Computed values

At the HSE12 level, the (0 1 0) face of CsK₂Cl₃ [Immm] (6.6 Å thick film) (remark: doubtful: it includes the strain energy of another functional's geometry) shows a surface energy of 0.09 J/m2. At the DFT (r2SCAN) level, the (1 1 0) face of Ag₂BiSbSe₄ [Imma] (8.6 Å thick film) shows a surface energy of 0.26 J/m2. According to hybrid DFT (HSE06), the (10-10) face of CaScSe₂ [R-3m] (5.7 Å thick film) (remark: doubtful: it includes the strain energy of another functional's geometry) has a surface energy of 1.00 J/m2. At the DFT-PBEsol level, the (100) surface of Ru2Rh3Pt4 [C2/m] (16.4 Å film) shows a surface energy of 3.12 J/m2. At the LAK level, the (11-20) face of InBiSe₂ [R3m] (8.4 Å thick film) (remark: doubtful: it includes the strain energy of another functional's geometry) shows a surface energy of 0.20 J/m2. At the r2SCAN+rVV10 level, the (1 0 1) face of Ti₃WCo₂ [P4/mmm] (11.5 Å thick film) shows a surface energy of 3.11 J/m2. At the MACE-MPA-0 (machine-learned potential) level, the (0 1 0) face of Ba₃MgGe₂ [Ibam] (7.7 Å thick film) shows a surface energy of 0.33 J/m2. According to HISS, the (0 1 0) face of Cd₅ZnO₆ [C2/m] (4.9 Å thick film) has a surface energy of 1.50 J/m2.